First-principles data

When a C interstitial defect in monoclinic hafnia (spin state with total moment 1 μB for defect charge +3 and 0 μB for defect charge +2, metastable form of the defect at charge +2) is calculated with HISS (remark: one charge is never the lowest (negative U); such barriers missed their lab check, and real ones can be far lower), the classical barrier for electron capture at charge state +3 (configuration-coordinate diagram) is 0.46 eV and the Marcus barrier for electron capture in charge state +3 is 0.30 eV.